a-Ga29S71 (at.%)
functional: r²SCAN+rVV10
remark: a learned potential made the glass
mass density ρm: 2.898 g/cm³
modulus of elasticity: 23.880 GPa
average coordination number: 2.820
mean nearest-neighbour bond distance: 2.261 Å
formation energy per atom: -0.427 eV atom⁻¹

a-Ga2O3–In2O3–SnO2 (37.9 mol% Ga2O3, 23.4 mol% In2O3, 38.7 mol% SnO2)
functional: r²SCAN+rVV10
remark: a learned potential made the glass
dens.: 6.18 g/cm³

amorphous Hf66Y29Al5 oxide
functional: r²SCAN+rVV10
remark: a learned potential made the glass
mass density ρm: 7.964 g/cm³
modulus of elasticity: 132.904 GPa
mean cationic coordination number ⟨CN⟩: 6.284
mean nearest-neighbour bond distance: 2.152 Å
formation energy per atom: -3.751 eV atom⁻¹

a-(Al2O3)0.429(HfO2)0.571
functional: r²SCAN+rVV10
remark: a learned potential made the glass
dens.: 6.22 g/cm³